Task: estimate the SOGGA result for KInCl₃ in R3̄, no. 148.
Answer: C13 13.98 GPa, C33 20.36 GPa, C44 6.75 GPa and Poisson's ratio (Hill) 0.363

Q: What does PBEsol give for MgCd₂Hg₂S₅ in I4̄m2, no. 119?
A: The C13 is 53.42 GPa, the C33 is 69.31 GPa, the C44 is 24.96 GPa, the Poisson's ratio (Hill) is 0.371, the longitudinal wave velocity of the polycrystalline aggregate is 3.872 km s⁻¹ and the polycrystalline transverse sound velocity is 1.751 km s⁻¹.

Q: What does r²SCAN give for Fe₂Rh₃Cu in P3̄m1, no. 164?
A: The C13 is 129.1 GPa, the C33 is 387.8 GPa, the C44 is 73.28 GPa, the maximum local spin moment is 3.459 μ_B, the Poisson's ratio (Hill) is 0.323 and the longitudinal wave velocity of the polycrystalline aggregate is 5.696 km s⁻¹.

Q: What does PBEsol give for Fe5Ga2Si in I4/mmm?
A: The C13 is 175.6 GPa, the C33 is 335.8 GPa, the C44 is 155.9 GPa, the maximum local spin moment is 2.143 μ_B and the Poisson's ratio (Hill) is 0.278.

Task: estimate the PBEsol result for V2NiCu in P4/mmm.
Answer: C13 172.5 GPa, C33 274.1 GPa, C44 136.7 GPa, Poisson's ratio (Hill) 0.341, longitudinal wave velocity of the polycrystalline aggregate 6.194 km s⁻¹ and polycrystalline transverse sound velocity 3.045 km s⁻¹

Q: What does PBEsol give for Ca₄N₂ClI in R3̄m, no. 166?
A: The C13 is 26.94 GPa, the C33 is 104.2 GPa, the C44 is 31.95 GPa, the Poisson's ratio (Hill) is 0.232, the longitudinal wave velocity of the polycrystalline aggregate is 5.570 km s⁻¹ and the polycrystalline transverse sound velocity is 3.291 km s⁻¹.

Q: What does PBEsol give for NaMg₂InSe₄ in I4̄2m, no. 121?
A: The C13 is 35.52 GPa, the C33 is 39.84 GPa, the C44 is 17.23 GPa, the Poisson's ratio (Hill) is 0.375, the longitudinal wave velocity of the polycrystalline aggregate is 3.774 km s⁻¹ and the polycrystalline transverse sound velocity is 1.687 km s⁻¹.

Task: estimate the PBEsol result for Ti₅Co₄Al in P4/mmm, no. 123.
Answer: C13 135.6 GPa, C33 197.0 GPa, C44 61.69 GPa, maximum local spin moment 0.604 μ_B, Poisson's ratio (Hill) 0.347 and longitudinal wave velocity of the polycrystalline aggregate 6.066 km s⁻¹